{"compound": "diffusion of the pair of substitutional Cl and a vacancy on Cu sites along the (112)[1-10] symmetric tilt grain boundary in θ-CuAl2", "method": "r2SCAN meta-GGA", "remark": "not checked against measurements; the defect's lowest form includes an antisite, and might come apart", "segregation energy from the same defect in bulk CuAl2 (negative if bound) [eV]": -1.32}